CCSD(T)//ωB97X-D3(BJ) predicts that gas-phase negative ion formation via e⁻ + SeH(CF3) → Se(CF3) + H⁻ (remark: not checked against measurements) has a thermochemical threshold Eth(0 K) of 2.58 eV.
PBE0-D3(BJ)//ωB97X-D3(BJ) gives the gas-phase dissociative ionization e⁻ + BMe2F → BMe2 + F⁺ + 2 e⁻ (remark: not checked against measurements) a thermochemical threshold Eth(0 K) of 24.54 eV.